Relaxed structures from a DFT study of Na on In's site in InP (F-43m)

They can include metastable forms, forms that only their symmetry keeps from distorting, and reference structures, such as a clean host or a free molecule. Many lattices were held, and may come from another functional. Learned potentials proposed many of the starting structures, and made any amorphous part.

A supercell with the defect (107 In, 1 Na and 108 P atoms, charge -1, net moment 1 μB), relaxed in HSE06:
216
Lattice="0 0 17.7201 0 17.7203 0 -17.7203 0 0" pbc="T T T"
In -11.834 0 0
In -5.9 -0.001 0.001
In -8.864 2.951 -0.001
In -11.813 5.907 0.004
In -5.919 5.92 -0.001
In 0.001 5.886 0
In -14.77 8.857 -0.001
In -11.801 11.802 -0.001
In -0.002 11.82 0.001
In -14.798 2.923 0.051
Na -0.123 17.597 0.126
P -16.242 1.48 1.512
P -10.343 1.477 1.475
P -4.432 1.505 1.457
P -13.283 4.438 1.475
P -7.39 4.436 1.476
P -1.479 4.418 1.478
P -16.244 7.378 1.476
P -10.335 7.386 1.479
P -4.43 7.384 1.479
P -13.285 10.331 1.476
P -7.391 10.329 1.482
P -1.474 10.333 1.474
P -16.218 13.289 1.459
P -10.337 13.291 1.479
P -4.455 13.265 1.479
P -13.304 16.243 1.477
P -7.388 16.247 1.474
P -1.734 15.985 1.736
In -14.758 0.065 2.94
In -17.656 2.965 2.941
In -5.908 2.96 2.948
In -2.943 5.898 2.944
In -14.761 11.812 2.949
In -11.824 14.777 2.943
In -5.914 14.771 2.95
In -8.866 0.004 2.953
In -3.012 0.073 3.012
In -11.818 2.959 2.955
In -14.762 5.904 2.955
In -8.862 5.909 2.956
In -17.716 8.855 2.953
In -11.811 8.859 2.956
In -5.904 8.857 2.953
In -8.863 11.817 2.953
In -2.95 11.806 2.95
In -17.652 14.705 3.016
P -7.386 1.482 4.429
P -1.459 1.505 4.433
P -10.335 4.435 4.433
P -4.429 4.433 4.429
P -13.285 7.386 4.433
P -7.383 7.385 4.431
P -1.479 7.384 4.431
P -16.238 10.334 4.43
P -10.335 10.339 4.431
P -4.431 10.337 4.431
P -13.287 13.291 4.429
P -7.382 13.29 4.43
P -10.337 16.242 4.43
P -16.217 16.261 4.432
P -13.261 1.481 4.458
P -16.239 4.461 4.459
P -1.479 13.26 4.46
P -4.456 16.241 4.456
In -11.801 0.002 5.919
In -5.927 0.011 5.927
In -0.002 -0.002 5.901
In -14.763 2.958 5.904
In -8.862 2.957 5.908
In -2.949 2.96 5.909
In -11.814 5.906 5.911
In -5.905 5.906 5.905
In 0.001 5.92 5.92
In -14.763 8.858 5.909
In -8.86 8.86 5.907
In -2.953 8.857 5.904
In -17.709 11.791 5.929
In -11.814 11.816 5.905
In -5.907 11.814 5.906
In -14.761 14.771 5.908
In -8.863 14.768 5.904
In -2.95 14.77 5.914
P -16.243 1.477 7.38
P -10.331 1.482 7.393
P -4.43 1.482 7.387
P -13.287 4.432 7.39
P -7.384 4.434 7.384
P -1.476 4.436 7.391
P -16.238 7.39 7.393
P -10.336 7.385 7.385
P -4.431 7.385 7.383
P -13.286 10.337 7.383
P -7.383 10.338 7.383
P -1.481 10.327 7.393
P -16.238 13.29 7.387
P -10.334 13.289 7.382
P -4.431 13.289 7.383
P -13.285 16.245 7.39
P -7.391 16.239 7.391
P -1.475 16.246 7.388
In -14.77 0.001 8.864
In -8.864 0.003 8.864
In -2.953 0.004 8.866
In -11.817 2.954 8.866
In -5.909 2.957 8.863
In 0.001 2.951 8.864
In -14.767 5.903 8.866
In -8.863 5.906 8.863
In -2.956 5.909 8.863
In -17.718 8.856 8.864
In -11.815 8.858 8.863
In -5.907 8.86 8.86
In -14.763 11.812 8.862
In -8.86 11.813 8.86
In -2.953 11.816 8.863
In -17.716 14.767 8.865
In -11.811 14.765 8.861
In -5.904 14.768 8.863
P -13.293 1.478 10.342
P -7.393 1.482 10.331
P -1.475 1.477 10.343
P -16.241 4.427 10.342
P -10.339 4.432 10.339
P -4.433 4.435 10.335
P -13.288 7.381 10.339
P -7.385 7.384 10.336
P -1.478 7.386 10.335
P -16.238 10.327 10.331
P -10.335 10.335 10.335
P -4.431 10.338 10.335
P -13.285 13.287 10.334
P -7.382 13.289 10.335
P -1.479 13.29 10.336
P -16.243 16.245 10.342
P -10.334 16.242 10.334
P -4.43 16.242 10.336
In -5.918 0.001 11.801
In 0.001 -0.001 11.834
In -14.781 2.939 11.833
In -8.866 2.954 11.818
In -2.955 2.959 11.817
In -11.819 5.901 11.819
In -5.911 5.906 11.815
In -0.003 5.908 11.812
In -14.766 8.854 11.818
In -8.863 8.857 11.814
In -2.956 8.857 11.811
In -11.814 11.81 11.814
In -5.905 11.815 11.814
In 0.001 11.801 11.8
In -14.761 14.765 11.816
In -8.862 14.765 11.811
In -2.944 14.777 11.822
In -11.813 17.717 11.812
P -16.249 1.472 13.313
P -10.343 1.478 13.294
P -4.457 1.481 13.261
P -13.295 4.425 13.295
P -7.39 4.432 13.288
P -1.474 4.439 13.281
P -16.242 7.378 13.294
P -10.339 7.381 13.289
P -4.433 7.385 13.286
P -13.287 10.33 13.288
P -7.384 10.337 13.287
P -1.475 10.33 13.285
P -16.238 13.261 13.259
P -10.335 13.287 13.285
P -4.429 13.291 13.287
P -13.282 16.245 13.281
P -7.39 16.245 13.284
P -1.478 16.241 13.303
In -8.864 0.002 14.769
In -2.936 0.067 14.758
In -11.834 2.939 14.781
In -0.052 2.925 14.796
In -5.904 2.957 14.763
In -14.781 5.888 14.781
In -8.866 5.903 14.767
In -2.955 5.903 14.761
In -11.817 8.855 14.767
In -5.909 8.858 14.763
In 0.001 8.857 14.769
In -14.763 11.816 14.763
In -8.862 11.812 14.763
In -2.949 11.811 14.76
In -17.655 14.778 14.754
In -11.817 14.765 14.761
In -5.908 14.772 14.76
In -14.798 17.669 14.797
P -13.314 1.471 16.248
P -7.38 1.477 16.243
P -1.507 1.48 16.243
P -16.248 4.408 16.248
P -10.343 4.427 16.242
P -4.459 4.46 16.239
P -13.293 7.379 16.242
P -7.393 7.389 16.238
P -1.475 7.378 16.243
P -16.243 10.34 16.243
P -10.33 10.328 16.238
P -4.43 10.334 16.238
P -13.261 13.262 16.239
P -7.386 13.291 16.238
P -1.458 13.288 16.215
P -16.244 16.209 16.24
P -10.343 16.245 16.243
P -4.431 16.263 16.215
In -3.011 14.709 17.647
In -2.939 2.964 17.654
In -8.864 8.857 17.718
In -2.953 8.855 17.716
In -5.926 11.793 17.709
In -14.759 14.78 17.655
In -8.866 14.768 17.716
